Simulation summary

Within RPBE//rev-vdW-DF2, the reaction 2/3 Al(CH3)3(g) + MoO2Cl2(g) → Mo(s) + 2/3 AlCl3(g) + 2 CO(g) + 3 H2(g) (remark: this method missed its lab check, putting depositions too far uphill) is found to have an electronic energy of reaction of 2.85 eV, a free energy change of the reaction at 200 °C, 1 bar of each gas of 0.00 eV, a free energy change of the reaction at 300 °C, 1 bar of each gas of -0.48 eV and a free energy change of the reaction at 400 °C, 1 bar of each gas of -0.95 eV.
the reaction 8/3 WSi2(s) + W(CO)6(g) → 3 SiO2(s) + 7/3 SiC(s) + 11/3 WC(s) was studied in rev-vdW-DF2 (remark: this method missed its lab check, putting depositions too far uphill), where its electronic energy of reaction equals -17.52 eV, its free energy change of the reaction at 200 °C, 1 bar of each gas equals -15.44 eV, its free energy change of the reaction at 300 °C, 1 bar of each gas equals -15.01 eV and its free energy change of the reaction at 400 °C, 1 bar of each gas equals -14.57 eV.
the reaction Ru(C6H6)(tmm)(g) + 4 O2(g) → Ru(s) + C6H6(g) + 4 CO2(g) + 3 H2(g) (tmm: trimethylenemethane) was studied in RPBE//rev-vdW-DF2 (remark: this method missed its lab check, putting depositions too far uphill), where its electronic energy of reaction equals -17.21 eV, its free energy change of the reaction at 200 °C, 1 bar of each gas equals -19.27 eV, its free energy change of the reaction at 300 °C, 1 bar of each gas equals -19.62 eV and its free energy change of the reaction at 400 °C, 1 bar of each gas equals -19.97 eV.
the reaction TiCl4(g) + 1/2 Si2Cl6(g) + 7/2 H2(g) → TiSi(s) + 7 HCl(g) was studied in RPBE//rev-vdW-DF2 (remark: this method missed its lab check, putting depositions too far uphill), where its electronic energy of reaction equals 5.18 eV, its free energy change of the reaction at 200 °C, 1 bar of each gas equals 3.79 eV, its free energy change of the reaction at 300 °C, 1 bar of each gas equals 3.50 eV and its free energy change of the reaction at 400 °C, 1 bar of each gas equals 3.21 eV.
the reaction Ir(acac)3(g) + 9/2 H2(g) → Ir(s) + 3 CH3CHCH2(g) + 3 CH2CO(g) + 3 H2O(g) (acac: acetylacetonate) was studied in rev-vdW-DF2 (remark: this method missed its lab check, putting depositions too far uphill), where its electronic energy of reaction equals 2.80 eV, its free energy change of the reaction at 200 °C, 1 bar of each gas equals -0.78 eV, its free energy change of the reaction at 300 °C, 1 bar of each gas equals -1.57 eV and its free energy change of the reaction at 400 °C, 1 bar of each gas equals -2.34 eV.
the reaction TaCp(CO)4(g) + 2 SiCl4(g) + 13/2 H2(g) → TaSi2(s) + 5/2 C2H4(g) + 4 CO(g) + 8 HCl(g) was studied in optB88-vdW//rev-vdW-DF2 (remark: this method missed its lab check, putting depositions too far uphill), where its electronic energy of reaction equals 8.94 eV, its free energy change of the reaction at 200 °C, 1 bar of each gas equals 5.00 eV, its free energy change of the reaction at 300 °C, 1 bar of each gas equals 4.15 eV and its free energy change of the reaction at 400 °C, 1 bar of each gas equals 3.32 eV.
Within rev-vdW-DF2, the reaction Al(N(CH3)2)3(g) + IrF6(g) + 3/2 H2(g) → IrAl(s) + 3 CH3NCH2(g) + 6 HF(g) (remark: this method missed its lab check, putting depositions too far uphill) is found to have an electronic energy of reaction of -3.50 eV, a free energy change of the reaction at 200 °C, 1 bar of each gas of -7.71 eV, a free energy change of the reaction at 300 °C, 1 bar of each gas of -8.55 eV and a free energy change of the reaction at 400 °C, 1 bar of each gas of -9.40 eV.
the reaction 3/2 [RhCl3]2(g) + 17/2 SiH3N(CH3)2(g) → Rh3Si4(s) + 17/2 HN(CH3)2(g) + 9/2 SiCl2(g) + 17/2 H2(g) was studied in RPBE//rev-vdW-DF2 (remark: this method missed its lab check, putting depositions too far uphill), where its electronic energy of reaction equals -9.46 eV, its free energy change of the reaction at 200 °C, 1 bar of each gas equals -16.02 eV, its free energy change of the reaction at 300 °C, 1 bar of each gas equals -17.38 eV and its free energy change of the reaction at 400 °C, 1 bar of each gas equals -18.72 eV.